Ti3In2 (space group No. 166) was studied in PET-OMat-S (machine-learned potential), where its energy of formation equals -0.1 eV/atom.

Ba2SiAl (space group No. 160) was studied in HSE06 hybrid DFT, where its energy of formation equals -0.3 eV/atom.

Within r2SCAN meta-GGA, In4Sn4Bi3Sb (space group P-43m) is found to have an energy of formation of 0.2 eV/atom.

Zr2AuAg (space group No. 65) was studied in r2SCAN+rVV10, where its energy of formation equals -0.3 eV/atom.

Within GGA-PBEsol, CsAgTe (space group No. 187) is found to have an energy of formation of -0.6 eV/atom.

PdIr2Si2 (space group No. 164) was studied in OFR2, where its energy of formation equals -0.5 eV/atom.

Within r2SCAN+D4, Li3Te2 (space group P-3m1) is found to have an energy of formation of -0.9 eV/atom.

KSbO2 (space group C2/c) was studied in HSE06 hybrid DFT, where its energy of formation equals -1.5 eV/atom.

Within r2SCAN meta-GGA, CdHg4SSeTe3 (space group No. 8) is found to have an energy of formation of -0.3 eV/atom.

When SnS2 (P-3m1) is measured, the formation enthalpy is -0.578 eV/atom (298 K). Within mBEEF, SnS2 (space group No. 227) is found to have an energy of formation of -0.4 eV/atom.

SrBi2O4 (space group C2/m) was studied in vdW-DF-C09, where its energy of formation equals -1.8 eV/atom.

Within AM05, LuScIn (space group No. 129) (remark: doubtful: it includes the strain energy of another functional's geometry) is found to have an energy of formation of -0.3 eV/atom.

Within r2SCAN+D3(BJ), PtZr3SSe7 (space group No. 156) is found to have an energy of formation of -1.3 eV/atom.

Within DFT-LDA, AlInSbBi (space group No. 25) is found to have an energy of formation of 0.0 eV/atom.

YGa3N4 (space group No. 25) was studied in SevenNet-0 (machine-learned potential), where its energy of formation equals -0.7 eV/atom.

In3GaN4 (space group No. 115) was studied in r2SCAN meta-GGA, where its energy of formation equals -0.2 eV/atom.

Within HSE06 hybrid DFT, Mg3Pd6Ag2Au (space group No. 12) is found to have an energy of formation of -0.6 eV/atom.

Within GAM, Fe2P2O7 (space group No. 12) is found to have an energy of formation of -1.7 eV/atom.

YZnGa3 (space group No. 107) was studied in GGA-PBEsol, where its energy of formation equals -0.4 eV/atom.

Within r2SCAN meta-GGA, Mg2PbSiBi4 (space group I-4) is found to have an energy of formation of 0.0 eV/atom.

Within rMS-RPBEl, BaLaZn2Si2 (space group P-3m1) is found to have an energy of formation of -0.5 eV/atom.

Within r2SCAN meta-GGA, HfSn2S4Se2 (space group No. 164) (remark: doubtful: it includes the strain energy of another functional's geometry) is found to have an energy of formation of -0.9 eV/atom.

Within DFT-LDA, Ti4CN2O (space group No. 10) is found to have an energy of formation of -2.1 eV/atom.

Within DFT-LDA, Ba3BeN2O (space group No. 123) is found to have an energy of formation of -1.4 eV/atom.